First-principles data

TaSiC2 (No. 156) | LDA (remark: doubtful: it includes the strain energy of another functional's geometry) | enthalpy of formation: 0.02 eV per atom